compound & case & theory & calculated band-gap energy [eV] & measured \\
\hline
t-zirconia & +1% [110] uniaxial strain, lateral dimensions fixed & PBE0@PBE & 6.69 & unstrained ZrO2 (tetragonal, P42/nmc): band gap 5.8 eV \\